formula; symmetry; theory; remark; formation energy per atom [eV/atom]; experiment
Ag8TeSe3; P1; DFT-PBEsol; -; -0.04; -
Sr2Ca2Ru4SiGe3; I4mm; DFT-r2SCAN; -; -0.60; -
chalcopyrite CuGaSe2; I-42d; DFT (LDA); -; -0.46; formation enthalpy = -316.6 kJ/mol
NbRuIrCu; Pmmm; LAK; doubtful: it includes the strain energy of another functional's geometry; -0.24; -
SrRh2Zn; R-3m; SevenNet-l3i5 (machine-learned potential); -; -0.29; -
CdGa3; P4/mmm; DFT (LDA); -; 0.06; -
YIn4As5; I-4m2; DFT (LDA); -; -0.34; -
Y2AgSi; Fm-3m; PET-OMAD-S (machine-learned potential); -; -0.53; -